Simulation summary

- orthorhombic SrBiO2Br (100) (Cmcm), film thickness 8.8 Å: hybrid DFT (HSE06) valence band maximum below the vacuum level 6.51 eV